## ScTaRu2 [P4/mmm]
r2SCAN results
interband part of Im ε(ω) at a photon energy of 3 eV: 23
interband part of Im ε(ω) at a photon energy of 5 eV: 15

## Ba3Ir2O7 [I4/mmm]
r2SCAN results
interband part of Im ε(ω) at a photon energy of 3 eV: 2.7
interband part of Im ε(ω) at a photon energy of 5 eV: 2.7

## Mg2AgAl [Pmmm]
r2SCAN results
interband part of Im ε(ω) at a photon energy of 3 eV: 5.9
interband part of Im ε(ω) at a photon energy of 5 eV: 1.5

## CaMgAg [C2/m]
r2SCAN results
interband part of Im ε(ω) at a photon energy of 0.5 eV: 89
interband part of Im ε(ω) at a photon energy of 0.75 eV: 44
interband part of Im ε(ω) at a photon energy of 1 eV: 29
interband part of Im ε(ω) at a photon energy of 1.25 eV: 25
interband part of Im ε(ω) at a photon energy of 1.5 eV: 15
interband part of Im ε(ω) at a photon energy of 2 eV: 8.0

## HfIrCuIn [F-43m]
r2SCAN results
interband part of Im ε(ω) at a photon energy of 0.5 eV: 40
interband part of Im ε(ω) at a photon energy of 0.75 eV: 10
interband part of Im ε(ω) at a photon energy of 1 eV: 4.8
interband part of Im ε(ω) at a photon energy of 1.25 eV: 10
interband part of Im ε(ω) at a photon energy of 1.5 eV: 19
interband part of Im ε(ω) at a photon energy of 2 eV: 12

## Ca3La3Ge4 [Amm2]
r2SCAN results
interband part of Im ε(ω) at a photon energy of 3 eV: 12
interband part of Im ε(ω) at a photon energy of 5 eV: 8.1

## LaIr2SnP [P4/nmm]
r2SCAN results
interband part of Im ε(ω) at a photon energy of 0.5 eV: 33
interband part of Im ε(ω) at a photon energy of 0.75 eV: 26
interband part of Im ε(ω) at a photon energy of 1 eV: 27
interband part of Im ε(ω) at a photon energy of 1.25 eV: 25
interband part of Im ε(ω) at a photon energy of 1.5 eV: 17
interband part of Im ε(ω) at a photon energy of 2 eV: 13

## CaNi4Ge6 [I-42m]
r2SCAN results
interband part of Im ε(ω) at a photon energy of 0.5 eV: 103
interband part of Im ε(ω) at a photon energy of 0.75 eV: 48
interband part of Im ε(ω) at a photon energy of 1 eV: 30
interband part of Im ε(ω) at a photon energy of 1.25 eV: 21
interband part of Im ε(ω) at a photon energy of 1.5 eV: 18
interband part of Im ε(ω) at a photon energy of 2 eV: 24

## ThIrBC [P4/nmm]
r2SCAN results
interband part of Im ε(ω) at a photon energy of 3 eV: 12
interband part of Im ε(ω) at a photon energy of 5 eV: 7.1

## La6Mg5Al [Cmmm]
r2SCAN results
interband part of Im ε(ω) at a photon energy of 3 eV: 10
interband part of Im ε(ω) at a photon energy of 5 eV: 3.7

## Y3Rh4Zn [R-3m]
r2SCAN results
interband part of Im ε(ω) at a photon energy of 3 eV: 11
interband part of Im ε(ω) at a photon energy of 5 eV: 11

## MoRu2 [C2/m]
r2SCAN results
interband part of Im ε(ω) at a photon energy of 3 eV: 35
interband part of Im ε(ω) at a photon energy of 5 eV: 12

## Sc6SbAs5 [C2/m]
r2SCAN results
interband part of Im ε(ω) at a photon energy of 0.5 eV: 4.1
interband part of Im ε(ω) at a photon energy of 0.75 eV: 1.1
interband part of Im ε(ω) at a photon energy of 1 eV: 9.7
interband part of Im ε(ω) at a photon energy of 1.25 eV: 15
interband part of Im ε(ω) at a photon energy of 1.5 eV: 16
interband part of Im ε(ω) at a photon energy of 2 eV: 14

## Pd4Pt4In [I4/mmm]
r2SCAN results
interband part of Im ε(ω) at a photon energy of 3 eV: 10
interband part of Im ε(ω) at a photon energy of 5 eV: 4.6

## Sr2NiZnGa2 [Ibam]
r2SCAN results
interband part of Im ε(ω) at a photon energy of 0.5 eV: 63
interband part of Im ε(ω) at a photon energy of 0.75 eV: 32
interband part of Im ε(ω) at a photon energy of 1 eV: 16
interband part of Im ε(ω) at a photon energy of 1.25 eV: 18
interband part of Im ε(ω) at a photon energy of 1.5 eV: 23
interband part of Im ε(ω) at a photon energy of 2 eV: 14

## Sc2Ag4Zn3 [Fmmm]
r2SCAN results
interband part of Im ε(ω) at a photon energy of 3 eV: 9.0
interband part of Im ε(ω) at a photon energy of 5 eV: 8.3

## Ca2CuAu4Al3 [P-4m2]
r2SCAN results
interband part of Im ε(ω) at a photon energy of 3 eV: 5.5
interband part of Im ε(ω) at a photon energy of 5 eV: 5.3

## Y6AgSe5 [C2/m]
r2SCAN results
interband part of Im ε(ω) at a photon energy of 3 eV: 3.4
interband part of Im ε(ω) at a photon energy of 5 eV: 5.9

## La8NiAu2 [C2/m]
r2SCAN results
interband part of Im ε(ω) at a photon energy of 0.5 eV: 101
interband part of Im ε(ω) at a photon energy of 0.75 eV: 66
interband part of Im ε(ω) at a photon energy of 1 eV: 49
interband part of Im ε(ω) at a photon energy of 1.25 eV: 40
interband part of Im ε(ω) at a photon energy of 1.5 eV: 34
interband part of Im ε(ω) at a photon energy of 2 eV: 22

## Nb5Ru6Zn [Cmmm]
r2SCAN results
interband part of Im ε(ω) at a photon energy of 3 eV: 32
interband part of Im ε(ω) at a photon energy of 5 eV: 15

## AgSn5 [Cmmm]
r2SCAN results
interband part of Im ε(ω) at a photon energy of 3 eV: 10
interband part of Im ε(ω) at a photon energy of 5 eV: 2.4

## Zr6CoPd [I4/mmm]
r2SCAN results
interband part of Im ε(ω) at a photon energy of 3 eV: 14
interband part of Im ε(ω) at a photon energy of 5 eV: 8.9

## BaPd2In2 [I4/mmm]
r2SCAN results
interband part of Im ε(ω) at a photon energy of 0.5 eV: 82
interband part of Im ε(ω) at a photon energy of 0.75 eV: 52
interband part of Im ε(ω) at a photon energy of 1 eV: 37
interband part of Im ε(ω) at a photon energy of 1.25 eV: 27
interband part of Im ε(ω) at a photon energy of 1.5 eV: 19
interband part of Im ε(ω) at a photon energy of 2 eV: 8.5

## Y2Cu4InGa3 [P-4m2]
r2SCAN results
interband part of Im ε(ω) at a photon energy of 3 eV: 9.3
interband part of Im ε(ω) at a photon energy of 5 eV: 7.7

## Pd4CuAu [P4/mmm]
r2SCAN results
interband part of Im ε(ω) at a photon energy of 3 eV: 10
interband part of Im ε(ω) at a photon energy of 5 eV: 5.4

## Mg3HfRh4 [P4/mmm]
r2SCAN results
interband part of Im ε(ω) at a photon energy of 3 eV: 10
interband part of Im ε(ω) at a photon energy of 5 eV: 9.8

## Sr3Ga4Al7 [C2/m]
r2SCAN results
interband part of Im ε(ω) at a photon energy of 3 eV: 17
interband part of Im ε(ω) at a photon energy of 5 eV: 4.3

## CaHgSi [Cmcm]
r2SCAN results
interband part of Im ε(ω) at a photon energy of 0.5 eV: 16
interband part of Im ε(ω) at a photon energy of 0.75 eV: 16
interband part of Im ε(ω) at a photon energy of 1 eV: 13
interband part of Im ε(ω) at a photon energy of 1.25 eV: 13
interband part of Im ε(ω) at a photon energy of 1.5 eV: 13
interband part of Im ε(ω) at a photon energy of 2 eV: 16

## YMgSn [I4/mmm]
r2SCAN results
interband part of Im ε(ω) at a photon energy of 0.5 eV: 30
interband part of Im ε(ω) at a photon energy of 0.75 eV: 24
interband part of Im ε(ω) at a photon energy of 1 eV: 23
interband part of Im ε(ω) at a photon energy of 1.25 eV: 19
interband part of Im ε(ω) at a photon energy of 1.5 eV: 17
interband part of Im ε(ω) at a photon energy of 2 eV: 16

## Au3InSn [Pmmn]
r2SCAN results
interband part of Im ε(ω) at a photon energy of 3 eV: 8.6
interband part of Im ε(ω) at a photon energy of 5 eV: 4.6

## CaScGe [P4/nmm]
r2SCAN results
interband part of Im ε(ω) at a photon energy of 3 eV: 12
interband part of Im ε(ω) at a photon energy of 5 eV: 6.3

## Mg2Pd6Au [P4_2/mnm]
r2SCAN results
interband part of Im ε(ω) at a photon energy of 3 eV: 11
interband part of Im ε(ω) at a photon energy of 5 eV: 5.1